| Compound | Space group | Method | Bulk modulus [GPa] |
|---|---|---|---|
| Ba2MgB2O6 | R-3m | r2SCAN meta-GGA | 100 |
| Zr2S4Br3Cl | P1 | SevenNet-0+D3(BJ) (machine-learned potential) | 22 |
| SnPtGe | F-43m | AM05 | 119 |
| BaSrCa2Sb2O | I4mm | SevenNet-0 (machine-learned potential) | 36 |
| Ta2V3Co | R-3m | HSE06 hybrid DFT | 236 |
| SrZn2O3 | Immm | MACE-MPA-0+D3(BJ) (machine-learned potential) | 127 |
| ScPtAl | P-62m | PET-MAD-S 1.6 (machine-learned potential) | 112 |
| RhPS | P213 | r2SCAN meta-GGA | 173 |